First-principles data

According to SOGGA, NiAs-type IrSn (space group P63/mmc) (+1% biaxial strain in the (11-20) plane) (remark: without LO-TO splitting) has a highest zone-center phonon of 180 cm-1.
At the PBEsol level, Sc3Ru2Pt (space group P4/mmm) shows a resistivity from phonons at 300 K (in the basal plane) of 6.174 μΩ cm, a resistivity from phonons at 300 K (along c) of 5.943 μΩ cm, an electron-phonon coupling constant λ of 0.133 and an electrons' mean free path at 300 K of 24.68 nm.
At the HISS level, MgPbHg2S4 (space group I-42m) shows an electron effective mass of 0.33 m_e.
According to r2SCAN, cubic NiBa$_{2}$SbO$_{6}$ (space group Fm-3m, No. 225) has a formation energy of -2.1 eV/atom.
According to PBEsol, monoclinic TiLa$_{2}$SnO$_{6}$ (space group P2$_{1}$/c, No. 14) has a hole mass (harmonic mean over directions) of 0.601 m_e.
According to LDA, Ru3Ni3Ge2Si (space group P-62m) (remark: doubtful: it includes the strain energy of another functional's geometry) has a formation energy of -0.4 eV/atom.
According to PBEsol, Sn7Ge6Pb3 (space group Pm) has a volume of 31 Å³/atom.
At the r²SCAN+rVV10 level, rhombohedral PdCu$_{2}$Ir$_{2}$ (space group R-3m, No. 166) shows a density of states within about 0.2 eV of the Fermi level of 0.718 states/eV per atom.
According to MS1, BaMg2Cu2 (space group I4/mmm) (on the lattice of CaMg2Cu2) has a calculated band gap of 0.0 eV.
According to HSE06, rhombohedral NbScLaNaO$_{6}$ (space group R3, No. 146) has an electron effective mass of 1.94 m_e.
According to r²SCAN+SOC, cubic Ag$_{3}$Pt (space group Pm-3m, No. 221) ((111)-plane biaxial strain: +1%) has a density of states within about 0.2 eV of the Fermi level of 0.301 states/eV per atom, a mean Fermi velocity of 8.973 10⁵ m/s, an energy relative to the unstrained cell of 2.153 meV/atom and a mean in-plane stress, positive in tension of 2.029 GPa.
At the r2SCAN level, Co2SiGe2 (space group P-3m1) shows a volume of 13 Å³/atom.
At the r2SCAN level, orthorhombic SnCuScS$_{3}$ (space group Ama2, No. 40) shows a calculated band gap of 1.0 eV.
According to PBEsol, Lu10PN (space group P2/m) has a calculated band gap of 0.0 eV.
According to MACE-MPA-0 (machine-learned potential), tetragonal Hg$_{3}$MgS$_{4}$ (space group I-42m, No. 121) has a bulk modulus of 50 GPa.
According to HSE06, orthorhombic AlGa$_{2}$Mn$_{3}$ (space group Cmmm, No. 65) (remark: doubtful) has a lowest optical phonon at the zone centre (negative if imaginary) of 121.1 cm⁻¹.